Calculated properties

Formula	Space group	Theory	Magnetic moment [μB/atom]
I1 Lu1 O4 Y2	P4/mmm	HSE06	0.00